Relaxed structures from a DFT study of an O vacancy near the interface of Al2O3 on In0.5Ga0.5As(110)

They can include metastable forms and reference structures, such as a clean host or a free molecule. Learned potentials proposed many of the starting structures, and made any amorphous part.

A periodic cell (Al60As54Ga30H4In24O89, charge +2), relaxed in r2SCAN:
261
Lattice="11.849 0 0 0 12.4576 0 0.4713 -0.3127 30.4117" pbc="T T T"
As 1.649 4.141 0.132
As 1.626 8.242 0.181
As 7.343 8.279 0.179
As 1.626 12.447 0.299
As 7.806 4.157 0.421
Ga 3.093 6.196 0.481
Ga 9.062 1.915 0.639
Ga 8.882 6.47 0.652
Ga 8.925 10.04 0.727
Ga 2.76 2.107 0.844
Ga 2.729 10.31 0.802
As 7.72 12.294 0.799
H 8.536 12.312 2.076
In 0.219 4.142 2.34
In 0.274 8.23 2.425
In 6.117 4.176 2.484
In 6.057 8.222 2.464
In 0.168 12.366 2.483
As 10.485 2.043 2.627
As 4.453 2.131 2.615
As 4.429 6.178 2.582
As 10.432 6.215 2.551
As 4.402 10.271 2.604
As 10.442 10.254 2.646
In 5.844 12.41 2.688
Ga 9.009 2.022 4.646
As 1.694 4.126 4.566
As 7.666 4.114 4.613
Ga 9.043 6.187 4.627
As 1.741 8.228 4.615
As 7.638 8.248 4.585
As 1.73 12.406 4.617
Ga 3.067 2.058 4.682
Ga 3.127 6.156 4.657
Ga 3.074 10.31 4.684
Ga 9.003 10.315 4.666
As 7.609 12.407 4.665
In 0.136 -0.053 6.689
As 4.451 2.036 6.748
As 10.375 2.022 6.726
In 0.126 4.097 6.663
In 6.077 4.095 6.706
As 4.466 6.167 6.733
As 10.375 6.178 6.72
In 0.126 8.246 6.67
In 6.073 8.234 6.689
As 4.474 10.323 6.719
As 10.377 10.336 6.728
In 6.055 -0.044 6.769
As 1.729 -0.061 8.775
As 7.669 -0.055 8.832
Ga 3.084 2.022 8.818
Ga 9.034 2.013 8.821
As 1.709 4.091 8.772
As 7.659 4.088 8.809
Ga 3.087 6.157 8.778
Ga 9.034 6.155 8.807
As 1.717 8.243 8.76
As 7.671 8.239 8.78
Ga 3.094 10.306 8.761
Ga 9.031 10.316 8.805
As 4.47 6.158 10.831
As 4.498 10.312 10.788
In 11.999 -0.07 10.866
In 6.055 -0.045 10.901
As 4.453 2.024 10.902
As 10.393 2.013 10.908
In 6.079 4.077 10.903
In 12.007 4.076 10.89
As 10.396 6.153 10.894
In 6.079 8.217 10.858
In 11.992 8.232 10.855
As 10.382 10.318 10.88
As 1.801 -0.107 12.91
Ga 3.153 6.133 12.904
As 1.779 8.226 12.9
Ga 3.182 10.278 12.853
Ga 8.942 10.303 12.908
As 7.629 -0.041 12.993
Ga 3.149 1.983 13.02
Ga 9.009 2.013 12.993
As 1.785 4.063 12.961
As 7.629 4.093 13.032
Ga 9.036 6.14 12.975
As 7.642 8.197 12.961
In 11.909 -0.154 14.851
In 11.987 8.295 14.943
As 4.581 10.323 14.87
As 10.294 10.286 14.935
As 10.494 2 15.001
As 4.428 6.165 15.012
As 10.453 6.156 15.021
In 12.062 4.086 15.057
In 6.09 8.194 15.082
In 6.185 -0.068 15.237
As 4.48 1.991 15.166
In 6.047 4.062 15.161
Ga 2.638 6.452 16.7
Ga 3.042 10.335 16.749
As 1.63 -0.071 16.913
Ga 2.816 2.056 17.031
As 7.97 3.76 17.026
Ga 9.068 5.959 17.063
As 8.017 -0.144 17.156
As 7.671 8.021 17.212
As 1.403 8.509 17.154
Ga 9.235 10.12 17.192
As 1.523 4.281 17.319
Ga 9.72 1.767 17.394
H 4.04 10.488 17.965
H 7.222 3.904 18.337
O 3.593 6.648 18.335
O 10.909 2.86 18.486
O 3.395 1.464 18.894
O 9.986 5.557 18.887
O 10.46 0.538 18.987
O 4.98 4.075 19.138
Al 10.931 11.351 19.099
Al 11.385 4.487 19.164
Al 2.099 0.148 19.281
Al 3.793 5.292 19.416
Al 3.86 7.854 19.59
Al 7.023 8.433 19.628
O 5.162 9.035 19.551
O 8.023 9.883 19.649
Al 9.719 9.103 19.711
O 0.737 11.169 19.668
O 8.754 7.675 19.939
Al 11.188 1.845 19.997
Al 4.019 2.692 19.996
O 6.253 11.613 19.983
O 2.765 4.09 20.233
O 3.164 11.277 20.206
O 1.107 1.347 20.285
Al 8.988 6.031 20.279
O 2.28 8.362 20.33
Al 4.844 10.638 20.279
O 5.931 2.3 20.398
Al 6.237 4.018 20.402
O 0.684 5.683 20.393
O 7.336 5.394 20.537
O 4.509 6.508 20.539
Al 1.843 10.104 20.489
O 11.295 8.565 20.592
O 10.052 10.747 20.68
Al 8.072 11.201 20.747
Al 6.297 0.684 20.77
O 10.934 3.608 20.774
Al 0.772 7.39 20.879
O 8.037 0.526 21.08
O 6.668 7.951 21.389
Al 1.652 4.605 21.509
Al 5.924 6.319 21.623
O 10.651 1.174 21.673
O 3.543 2.151 21.678
Al 1.858 1.777 21.816
O 5.432 4.497 21.92
O 9.813 5.926 21.887
Al 11.169 9.963 21.932
O 5.218 0.405 22.068
O 1.169 9.977 22.118
O 4.965 10.203 22.053
Al 8.993 1.401 22.228
Al 10.185 4.195 22.273
O 7.739 10.49 22.367
O 1.128 3.193 22.532
Al 6.426 9.265 22.536
O 8.722 3.133 22.608
O 2.611 5.443 22.717
O 0.549 7.077 22.683
O 1.402 0.491 22.969
Al 4.805 1.968 23.012
Al 10.612 7.149 23.01
Al 11.453 0.419 23.058
O 10.4 8.88 23.119
O 5.188 6.589 23.189
Al 4.73 11.596 23.224
O 10.999 11.238 23.253
Al 4.311 5.027 23.355
O 8.917 0.429 23.704
O 11.118 4.391 23.74
Al 1.945 9.664 23.688
O 2.87 8.179 23.802
O 6.429 1.948 23.889
Al 1.946 6.621 23.916
Al 7.932 11.379 23.943
Al 7.565 3.289 24.117
O 4.255 3.413 24.057
O 3.2 10.874 24.121
O 4.067 0.722 24.156
O 6.1 8.755 24.167
O 6.231 11.67 24.172
Al 0.449 2.995 24.323
O 11.159 1.556 24.365
Al 4.502 7.658 24.402
Al 2.326 0.573 24.498
O 6.902 4.751 24.648
O 10.117 6.735 24.634
Al 10.689 10.028 24.563
O 3.571 6.032 24.914
O 0.669 9.678 24.877
O 8.836 10.245 24.93
O 2.045 2.242 24.973
Al 9.478 1.268 25.232
Al 5.966 0.629 25.29
O 8.797 2.91 25.348
Al 11.217 5.344 25.28
O 0.887 6.407 25.389
Al 3.678 2.8 25.6
O 12.07 3.845 25.879
Al 6.534 8.525 25.885
O 2.038 -0.21 26.037
O 7.703 0.443 25.954
Al 3.315 11.022 25.959
O 7.504 7.026 26.058
O 4.8 8.19 26.119
Al 9.254 7.048 26.164
O 5 1.805 26.344
Al 6.833 5.322 26.278
O 10.751 10.333 26.335
O 4.92 11.49 26.298
Al 3.761 5.621 26.649
Al 0.63 9.958 26.744
O 2.973 3.998 26.754
O 10.172 5.658 26.768
O 2.499 9.71 26.805
Al 8.967 10.11 26.77
O 10.068 1.414 26.881
O 7.116 9.835 26.912
O 5.356 5.446 27.073
Al 1.163 6.833 27.141
Al 8.966 3.058 27.151
Al 1.304 3.68 27.278
O 9.432 8.388 27.291
O 2.881 6.973 27.438
O 7.715 4.32 27.477
Al 3.717 8.575 27.512
O 12.129 8.293 27.576
Al 7.907 0.343 27.725
Al 5.741 10.746 27.69
Al 1.742 0.32 27.815
O 0.929 1.977 27.823
O 0.721 5.289 27.956
O 0.474 11.463 27.952
O 9.066 11.468 27.977
Al 4.945 1.221 28.094
O 3.375 0.561 28.247
Al 11.069 1.859 28.24
O 6.267 -0.113 28.301
O 8.014 1.998 28.262
O 10.386 3.51 28.315
Al 10.834 5.216 28.355
O 4.709 9.602 28.476
Al 10.65 8.266 28.623
Al 6.927 3.333 28.844
Al 10.708 11.488 28.792
O 5.406 2.584 29.04
O 10.493 6.617 29.358
O 10.681 0.718 29.51
O 10.573 9.821 29.503
H 4.645 5.903 29.757

A periodic cell (Al60As54Ga30H4In24O89, charge +2), relaxed in r2SCAN:
261
Lattice="11.849 0 0 0 12.4576 0 0.4713 -0.3127 30.4117" pbc="T T T"
As 1.661 4.156 0.111
As 1.622 8.263 0.164
As 7.339 8.273 0.181
As 1.64 0.024 0.284
As 7.8 4.152 0.41
Ga 3.094 6.229 0.463
Ga 9.046 1.911 0.649
Ga 8.872 6.463 0.671
Ga 8.916 10.031 0.742
Ga 2.777 2.137 0.847
Ga 2.733 10.331 0.78
As 7.709 12.29 0.783
H 8.521 12.307 2.062
In 0.22 4.159 2.322
In 0.269 8.247 2.419
In 6.11 4.199 2.483
In 6.043 8.243 2.465
In 0.161 12.392 2.466
As 10.482 2.063 2.614
As 4.455 2.151 2.617
As 4.425 6.195 2.565
As 10.433 6.225 2.553
As 4.391 10.291 2.588
As 10.446 10.271 2.638
In 5.835 12.426 2.675
As 1.726 -0.021 4.599
As 7.609 -0.019 4.639
Ga 9 2.059 4.632
As 7.663 4.146 4.607
As 1.69 4.156 4.551
Ga 3.12 6.191 4.643
Ga 9.035 6.224 4.627
As 1.737 8.253 4.606
As 7.637 8.28 4.576
Ga 3.057 2.093 4.677
Ga 3.061 10.343 4.67
Ga 8.996 10.352 4.653
In 0.112 4.144 6.641
In 0.124 -0.003 6.668
In 6.041 -0.004 6.726
As 4.448 2.076 6.738
As 10.367 2.064 6.708
In 6.067 4.141 6.698
As 4.464 6.207 6.718
As 10.368 6.215 6.717
In 0.112 8.287 6.659
In 6.065 8.279 6.676
As 4.466 10.359 6.702
As 10.376 10.375 6.71
As 1.704 4.162 8.747
Ga 3.078 10.367 8.736
As 1.728 0 8.755
As 7.659 0 8.785
Ga 3.065 2.097 8.791
Ga 9.013 2.079 8.786
As 7.645 4.148 8.812
Ga 3.079 6.231 8.754
Ga 9.022 6.216 8.797
As 1.705 8.301 8.756
As 7.669 8.294 8.772
Ga 9.017 10.382 8.773
In 5.996 0.027 10.793
In 11.992 0.009 10.83
As 4.444 6.249 10.827
In 6.079 8.291 10.844
In 11.972 8.3 10.843
As 4.473 10.356 10.775
As 4.436 2.106 10.884
As 10.392 2.087 10.867
In 12.009 4.141 10.859
In 6.051 4.172 10.898
As 10.393 6.21 10.891
As 10.384 10.389 10.854
Ga 3.155 10.331 12.831
Ga 8.893 10.462 12.812
As 1.817 -0.044 12.878
As 7.6 0.098 12.858
Ga 9.018 2.124 12.923
As 1.8 4.13 12.934
Ga 3.1 6.226 12.88
Ga 3.171 2.043 13.012
As 7.64 4.193 13.025
Ga 9.033 6.257 12.959
As 1.675 8.327 12.966
As 7.652 8.312 12.963
In 11.968 0.003 14.822
As 4.576 10.351 14.84
As 10.561 2.17 14.918
In 0.278 4.26 15.031
As 4.422 6.194 14.958
As 10.049 10.66 15.009
In 6.27 -0.113 15.095
In 6.037 4.079 15.12
As 10.413 6.269 15.066
In 6.064 8.21 15.052
In 11.913 8.453 15.09
As 4.537 1.97 15.18
As 8.525 11.913 16.631
Ga 2.699 6.583 16.664
Ga 3.116 10.475 16.757
As 1.614 -0.004 16.955
Ga 2.862 2.088 17.027
As 7.973 3.631 17.055
Ga 9.027 5.875 17.087
As 7.495 7.803 17.249
As 1.471 8.655 17.214
Ga 9.831 1.853 17.254
As 1.62 4.412 17.281
Ga 9.275 9.643 17.335
H 4.138 10.656 17.956
O 11.088 3.064 18.319
O 3.609 6.706 18.334
H 7.303 3.743 18.417
O 3.42 1.482 18.921
O 9.989 5.618 18.901
O 10.392 0.795 19.039
O 4.981 4.088 19.138
Al 11.484 4.675 19.079
Al 2.116 0.196 19.299
Al 3.777 5.306 19.372
Al 3.856 7.869 19.625
O 5.149 9.048 19.563
O 8.003 9.894 19.595
Al 7.037 8.417 19.651
Al 9.787 9.117 19.676
Al 11.31 2.128 19.794
O 0.661 11.353 19.94
Al 4.026 2.718 20.016
O 6.224 11.621 19.992
O 8.771 7.724 20.052
Al 10.918 12.028 20.106
O 2.762 4.104 20.228
O 3.126 11.277 20.191
O 1.112 1.461 20.259
Al 8.985 6.061 20.304
Al 4.808 10.641 20.27
O 5.946 2.306 20.405
Al 6.245 4.027 20.392
O 0.69 5.709 20.394
O 2.277 8.392 20.365
O 7.339 5.4 20.548
Al 1.789 10.137 20.54
O 4.47 6.495 20.554
O 11.332 8.585 20.638
O 10.936 3.604 20.747
Al 6.293 0.691 20.79
O 9.984 10.705 20.807
Al 7.944 11.131 20.766
Al 0.799 7.41 20.928
O 8.042 0.463 21.073
O 6.619 7.938 21.4
Al 1.662 4.609 21.511
O 10.72 0.815 21.584
Al 5.894 6.304 21.631
O 3.545 2.165 21.695
Al 1.862 1.79 21.831
O 5.421 4.483 21.913
O 9.82 5.882 21.903
Al 11.167 9.851 22.02
O 5.205 0.398 22.073
O 4.924 10.202 22.056
Al 9.066 1.283 22.204
O 1.17 9.922 22.186
Al 10.207 4.162 22.274
O 7.685 10.43 22.387
O 1.108 3.195 22.527
O 8.812 3.015 22.581
Al 6.357 9.229 22.56
O 2.608 5.427 22.73
O 0.547 7.037 22.712
O 1.439 0.461 22.957
Al 4.814 1.96 23.027
Al 11.518 0.311 23.119
Al 10.609 7.073 23.056
O 5.184 6.56 23.216
O 10.38 8.799 23.189
Al 4.72 11.586 23.239
O 11.028 11.151 23.328
Al 4.304 5.002 23.361
O 8.934 0.349 23.695
O 11.122 4.367 23.754
O 2.871 8.149 23.843
Al 1.951 9.633 23.752
O 6.447 1.92 23.881
Al 1.944 6.587 23.954
Al 7.924 11.315 23.964
Al 7.612 3.232 24.091
O 4.272 3.396 24.076
O 4.088 0.706 24.169
O 6.058 8.734 24.199
O 3.181 10.878 24.157
O 6.23 11.647 24.172
O 11.145 1.537 24.299
Al 0.453 2.97 24.332
Al 4.492 7.614 24.444
Al 2.354 0.526 24.514
O 6.99 4.723 24.589
Al 10.685 9.948 24.63
O 10.108 6.669 24.673
O 2.053 2.208 24.945
O 3.552 5.994 24.928
O 0.667 9.609 24.93
O 8.831 10.192 24.959
Al 9.461 1.204 25.232
Al 5.971 0.6 25.295
O 8.82 2.857 25.334
Al 11.215 5.294 25.32
O 0.88 6.364 25.417
Al 3.68 2.772 25.614
O 7.719 0.404 25.947
O 12.071 3.79 25.898
Al 6.524 8.48 25.913
Al 3.313 11.011 26.016
O 2.028 -0.228 26.061
O 7.496 6.982 26.059
Al 6.851 5.263 26.229
Al 9.244 6.99 26.2
O 4.8 8.123 26.166
O 5.014 1.778 26.344
O 4.937 11.45 26.298
O 10.744 10.275 26.383
Al 3.753 5.574 26.662
O 2.958 3.954 26.766
O 10.165 5.602 26.801
O 2.504 9.678 26.834
Al 0.631 9.91 26.792
Al 8.957 10.056 26.806
O 10.094 1.364 26.86
O 7.112 9.79 26.933
O 5.359 5.335 26.997
Al 8.987 3.023 27.139
Al 1.16 6.791 27.172
Al 1.299 3.638 27.32
O 9.422 8.333 27.318
O 7.73 4.281 27.445
O 2.881 6.926 27.457
O 12.124 8.247 27.602
Al 3.712 8.536 27.553
Al 7.917 0.309 27.729
Al 5.744 10.716 27.705
O 0.937 1.93 27.844
Al 1.747 0.274 27.88
O 0.709 5.25 27.974
O 0.477 11.412 27.973
O 9.061 11.431 27.985
Al 4.961 1.193 28.096
O 3.408 0.495 28.216
Al 11.073 1.805 28.242
O 8.028 1.968 28.244
O 6.278 -0.14 28.297
O 10.397 3.457 28.315
Al 10.827 5.169 28.392
O 4.709 9.581 28.495
Al 10.645 8.224 28.652
Al 6.943 3.309 28.829
Al 10.705 11.447 28.805
O 5.42 2.561 29.03
O 10.494 6.577 29.38
O 10.679 0.673 29.508
O 10.568 9.785 29.511
H 4.64 5.926 29.727

A periodic cell (Al60As54Ga30H4In24O89, charge +2), relaxed in r2SCAN:
261
Lattice="11.849 0 0 0 12.4576 0 0.4713 -0.3127 30.4117" pbc="T T T"
As 1.6 4.075 0.161
As 1.601 8.182 0.213
As 7.349 8.246 0.167
As 1.573 12.36 0.343
As 7.822 4.115 0.403
Ga 3.055 6.122 0.495
Ga 9.08 1.881 0.622
Ga 8.891 6.439 0.645
Ga 8.922 10.032 0.707
As 7.718 12.27 0.799
Ga 2.684 2.023 0.876
Ga 2.693 10.247 0.86
H 8.508 12.283 2.093
In 0.18 4.082 2.371
In 0.238 8.175 2.448
In 6.042 8.159 2.449
In 6.095 4.107 2.455
In 0.127 12.299 2.524
As 10.452 1.982 2.65
As 4.416 2.068 2.615
As 4.408 6.114 2.583
As 10.401 6.159 2.572
As 4.383 10.203 2.64
As 10.4 10.193 2.663
In 5.813 12.352 2.681
As 7.615 4.041 4.611
As 1.658 4.057 4.589
Ga 8.992 6.117 4.636
As 1.709 8.159 4.634
As 7.586 8.174 4.599
As 1.698 12.336 4.646
Ga 3.032 1.99 4.693
Ga 8.958 1.951 4.66
Ga 3.095 6.087 4.663
Ga 3.04 10.241 4.719
Ga 8.947 10.242 4.673
As 7.558 12.335 4.681
As 10.318 1.94 6.747
In 6.024 4.017 6.708
In 11.918 4.018 6.675
As 10.32 6.097 6.731
In 6.014 8.154 6.702
In 11.92 8.169 6.673
As 10.317 10.254 6.737
In 11.926 12.324 6.697
As 4.397 1.958 6.769
As 4.412 6.084 6.751
As 4.419 10.242 6.772
In 5.995 12.335 6.784
Ga 3.007 1.942 8.826
Ga 8.967 1.927 8.84
As 1.632 4.006 8.798
As 7.6 4.001 8.819
Ga 3.016 6.071 8.79
Ga 8.969 6.072 8.812
As 1.647 8.154 8.776
As 7.606 8.151 8.8
Ga 3.022 10.22 8.813
Ga 8.959 10.233 8.807
As 1.661 12.309 8.789
As 7.6 12.315 8.862
As 4.403 6.059 10.84
As 4.376 1.931 10.906
In 5.999 3.977 10.897
In 11.913 3.983 10.909
As 10.297 6.054 10.918
In 6.004 8.126 10.873
In 11.902 8.137 10.856
As 4.423 10.21 10.861
As 10.294 10.223 10.895
In 5.967 12.32 10.921
In 11.91 12.293 10.857
As 10.299 1.911 10.956
Ga 3.085 6.043 12.907
As 1.701 8.12 12.898
Ga 3.113 10.163 12.94
Ga 8.834 10.226 12.909
As 1.776 12.259 12.866
Ga 3.068 1.918 13.012
Ga 8.888 1.9 13.03
As 1.698 3.98 12.983
Ga 8.883 6.015 12.966
As 7.541 8.11 12.998
As 7.49 3.961 13.066
As 7.485 12.307 13.065
In 11.877 12.237 14.748
In 11.797 8.123 14.83
As 10.254 10.223 14.884
As 10.418 1.884 15.029
As 10.289 6.01 14.986
As 4.355 6.08 15.027
In 11.964 4.005 15.074
As 4.4 10.159 15.078
As 4.336 1.876 15.211
In 5.939 3.958 15.236
In 6.043 8.106 15.162
In 6.015 12.261 15.323
Ga 2.557 6.337 16.702
Ga 2.673 9.907 16.818
As 1.496 12.169 16.974
Ga 2.704 2.033 17.083
As 7.936 3.748 17.058
Ga 9.022 5.969 17.112
As 1.007 8.16 17.134
As 7.97 12.27 17.141
Ga 9.241 10.121 17.161
As 1.426 4.201 17.341
As 7.675 8.063 17.277
Ga 9.678 1.766 17.428
H 3.454 9.582 18.225
O 3.577 6.714 18.263
H 7.258 3.788 18.411
O 10.801 2.898 18.52
Al 11.367 11.494 18.524
O 10.539 0.522 18.893
O 3.392 1.538 18.87
O 9.977 5.633 18.898
O 5.051 4.181 19.088
Al 11.347 4.522 19.192
Al 2.185 0.175 19.337
Al 3.898 5.434 19.41
Al 3.917 8.05 19.4
O 5.302 9.176 19.513
O 5.93 11.968 19.524
Al 7.118 8.662 19.694
Al 9.865 9.331 19.746
O 0.808 11.213 19.702
O 8.037 10.167 19.785
Al 4.101 2.791 19.941
O 8.865 7.902 19.936
Al 11.192 1.843 19.974
O 2.856 4.206 20.184
Al 4.926 10.778 20.211
O 3.211 11.326 20.207
O 1.136 1.399 20.256
Al 9.025 6.234 20.277
O 2.333 8.407 20.292
O 6.025 2.418 20.401
Al 6.316 4.145 20.361
O 0.707 5.734 20.372
O 4.616 6.713 20.42
O 7.386 5.558 20.499
Al 1.908 10.133 20.502
Al 6.34 0.735 20.615
O 11.402 8.642 20.613
O 10.972 3.644 20.782
Al 0.841 7.443 20.85
O 10.169 10.765 20.865
O 8.06 0.529 21.079
Al 8.482 11.244 21.055
O 6.781 8.099 21.428
Al 1.728 4.695 21.454
O 10.642 1.192 21.629
O 3.623 2.214 21.607
Al 5.971 6.486 21.564
Al 1.939 1.861 21.757
O 5.464 4.644 21.837
O 9.859 6.028 21.87
O 5.325 0.47 21.996
Al 11.291 10.001 22
O 5.099 10.314 21.976
O 1.269 10.035 22.144
Al 8.991 1.465 22.227
Al 10.214 4.286 22.243
O 1.225 3.28 22.47
O 8.764 3.203 22.597
Al 6.542 9.414 22.592
O 7.861 10.624 22.573
O 2.681 5.523 22.675
O 0.619 7.131 22.671
O 1.493 0.559 22.893
Al 4.907 2.019 22.938
Al 11.545 0.467 22.968
Al 10.686 7.217 23.013
O 5.237 6.683 23.146
Al 4.775 11.672 23.13
O 10.497 8.942 23.189
Al 4.388 5.105 23.298
O 11.118 11.313 23.329
O 11.193 4.468 23.687
Al 2.001 9.716 23.714
O 9.016 0.55 23.753
O 2.928 8.24 23.821
O 6.49 1.981 23.866
Al 2.011 6.678 23.896
O 4.339 3.477 23.987
O 4.131 0.785 24.089
Al 7.608 3.317 24.113
O 3.252 10.942 24.091
Al 0.579 3.112 24.232
O 6.142 8.819 24.185
Al 7.933 11.583 24.224
O 6.187 11.683 24.159
O 11.33 1.664 24.252
Al 2.392 0.635 24.443
Al 4.568 7.722 24.386
O 6.946 4.779 24.646
O 10.163 6.767 24.624
Al 10.738 10.105 24.616
O 2.128 2.316 24.904
O 3.643 6.078 24.885
O 0.734 9.737 24.913
O 8.901 10.33 25.009
Al 9.779 1.455 25.123
Al 5.86 0.603 25.29
O 8.883 2.962 25.32
Al 11.27 5.392 25.252
O 0.947 6.447 25.373
Al 3.743 2.884 25.535
O 12.132 3.887 25.82
O 7.593 0.292 25.895
Al 6.579 8.56 25.895
Al 3.343 11.059 25.925
O 2.109 -0.128 25.999
O 7.552 7.059 26.047
O 4.847 8.216 26.123
Al 9.302 7.072 26.156
O 4.976 1.832 26.331
Al 6.879 5.36 26.27
O 4.928 11.542 26.32
O 10.81 10.325 26.407
Al 3.819 5.674 26.622
O 3.021 4.053 26.707
O 10.16 1.434 26.813
O 10.232 5.683 26.751
O 2.552 9.757 26.805
Al 0.688 9.968 26.77
Al 9.011 10.116 26.816
O 7.145 9.858 26.944
Al 9.009 3.085 27.118
O 5.405 5.476 27.072
Al 1.213 6.848 27.133
Al 1.355 3.711 27.221
O 9.469 8.388 27.312
O 2.927 7.007 27.429
O 7.769 4.349 27.457
Al 3.762 8.608 27.504
Al 7.892 0.33 27.649
O 12.187 8.302 27.595
Al 5.758 10.775 27.707
Al 1.788 0.371 27.762
O 0.971 2.017 27.778
O 0.77 5.297 27.936
O 0.536 11.513 27.938
O 9.093 11.511 27.971
Al 4.949 1.253 28.096
Al 11.116 1.882 28.217
O 8.035 1.994 28.151
O 6.274 -0.083 28.317
O 3.385 0.592 28.31
O 10.418 3.524 28.283
Al 10.882 5.229 28.34
O 4.739 9.622 28.489
Al 10.7 8.271 28.632
Al 6.973 3.336 28.799
Al 10.751 11.508 28.761
O 5.443 2.625 29.001
O 10.532 6.615 29.359
O 10.709 0.743 29.482
O 10.597 9.842 29.489
H 4.588 5.832 29.755
